DFT results

Crystal  Symmetry  Theory  Surface energy γ of the lowest-energy face in its most stable termination [J m-2]
LaNb3O6  P63/mcm, hexagonal  r2SCAN  1.52